Relaxed structures from a DFT study of N on O's site in amorphous In-Ga-Zn oxide (In:Ga:Zn = 2:1:2)

They can include metastable forms and reference structures, such as a clean host or a free molecule. Learned potentials proposed many of the starting structures, and made any amorphous part.

A periodic cell (Ga14In28O91Zn28), relaxed in r2SCAN:
161
Lattice="12.7584 0 0 0 12.7584 0 0 0 12.7584" pbc="T T T"
O 3.71 1.798 0.134
O 3.133 8.372 0.107
Zn 11.213 2.896 0.206
Zn 4.519 6.886 0.227
Zn 4.399 10.103 0.159
In 0.539 5.65 0.296
In 8.345 5.362 0.441
O 9.081 0.436 0.472
Ga 0.631 11.858 0.54
Zn 10.214 10.596 0.553
In 5.775 2.636 0.66
O 10.818 8.592 0.681
O 9.548 3.76 1.038
O 6.102 10.994 1.12
In 7.324 9.174 1.158
O 11.695 11.716 1.328
Zn 12.617 8.957 1.419
O 1.611 2.818 1.471
O 8.204 7.157 1.502
O 0.9 7.223 1.669
O 1.87 12.627 1.688
O 11.347 1.93 1.974
O 4.11 6.484 1.985
O 6.982 1.755 2.114
In 9.021 1.846 2.088
O 4.505 3.39 2.114
O 12.326 4.83 2.063
O 3.662 10.147 2.074
In 2.738 8.148 2.239
O 9.035 9.988 2.222
In 3.183 1.669 2.299
Ga 11.36 0.198 2.612
Zn 0.137 3.047 2.625
Zn 10.438 4.44 2.649
In 9.877 8.04 2.605
O 1.023 9.94 2.728
Ga 2.315 11.23 2.751
Ga 4.756 5.035 2.881
O 6.284 8.769 3.12
In 5.369 10.816 3.106
O 6.595 5.199 3.156
Zn 12.514 6.561 3.227
O 4.395 0.119 3.262
Zn 7.141 7.002 3.269
O 11.734 8.488 3.377
O 9.706 0.259 3.49
Zn 8.702 11.293 3.515
O 10.498 6.084 3.564
Zn 6.141 1.028 3.672
O 9.294 3.212 3.821
O 6.94 11.943 4.011
O 12.532 12.434 3.956
O 3.05 8.08 4.278
In 12.298 10.271 4.282
O 3.083 2.071 4.418
Zn 7.512 4.013 4.397
O 8.635 7.721 4.38
O 3.939 5.035 4.534
O 12.507 2.663 4.559
O 2.458 11.49 4.553
O 0.678 6.206 4.904
O 6.295 2.493 5.018
Zn 2.678 6.37 5.034
O 10.274 10.686 4.981
Ga 3.251 0.329 5.06
O 4.91 10.172 5.129
Ga 0.166 0.947 5.222
Zn 6.091 8.576 5.175
Ga 9.734 6.341 5.258
Zn 0.347 4.37 5.451
In 2.893 9.691 5.521
In 10.384 2.899 5.579
In 4.327 3.327 5.598
Zn 9.821 12.488 5.555
O 8.296 5.275 5.724
Zn 9.295 9.128 5.671
O 0.703 9.499 5.881
In 6.343 11.476 6.043
O 11.242 4.713 6.128
Zn 12.718 7.569 6.125
O 7.48 9.669 6.095
O 4.693 0.125 6.233
O 1.654 0.634 6.196
O 10.688 7.687 6.175
O 11.314 0.866 6.279
O 8.098 12.753 6.431
Zn 7.314 1.925 6.577
O 1.873 3.848 6.563
O 8.965 2.733 7.048
O 2.435 6.767 6.954
O 5.683 7.595 7.003
O 5.681 4.307 7.098
In 7.093 5.886 7.325
Zn 1.815 2.078 7.493
O 3.839 2.399 7.621
O 3.036 9.707 7.653
Ga 2.022 5.18 7.814
O 8.465 7.478 7.893
Ga 4.712 0.764 7.953
Zn 11.484 4.803 8.018
In 0.854 9.856 7.978
Ga 11.728 0.409 8.098
O 12.619 8.015 8.119
In 7.06 9.084 8.134
In 3.798 7.676 8.209
Zn 10.608 7.837 8.178
O 6.012 11.099 8.18
O 6.491 1.217 8.323
O 8.767 10.346 8.548
O 12.326 11.464 8.481
In 8.109 12.283 8.482
O 0.322 1.557 8.585
Ga 4.741 3.772 8.573
Zn 9.506 2.554 8.849
O 10.078 0.543 8.923
O 0.537 5.069 8.854
O 3.537 5.116 8.909
O 10.452 6.036 9.096
O 3.661 0.057 9.25
In 4.125 10.757 9.342
O 11.111 3.452 9.372
O 7.415 5.535 9.414
O 5.014 8.827 9.517
Zn 0.402 6.853 9.596
Ga 8.784 6.819 9.76
O 2.398 7.372 9.911
O 1.502 10.127 9.945
O 10.266 8.38 10.118
O 5.395 3.267 10.174
O 7.581 8.291 10.294
In 6.839 1.751 10.368
In 0.049 2.675 10.356
In 9.112 10.031 10.536
O 8.726 2.47 10.607
In 12.639 11.29 10.604
O 7.913 12.457 10.569
Zn 10.675 4.838 10.7
Zn 3.141 5.748 10.725
Zn 6.331 4.871 10.817
O 2.035 2.423 10.923
Ga 5.904 8.001 10.912
In 9.833 0.626 11.2
O 5.036 6.362 11.182
In 3.083 0.447 11.31
O 10.689 11.323 11.297
O 3.974 11.235 11.418
O 0.084 7.174 11.529
In 1.687 8.701 11.471
O 11.589 1.559 11.649
O 9.443 6.109 11.581
O 1.075 12.62 11.679
Zn 10.904 7.646 11.78
O 12.176 4.267 11.895
O 6.084 1.043 12.121
O 2.439 4.976 12.335
O 8.371 10.33 12.432
Ga 2.409 3.139 12.58
O 0.518 10.098 12.601
O 6.644 4.381 12.651
O 5.77 8.529 12.657
In 7.298 12.221 12.71
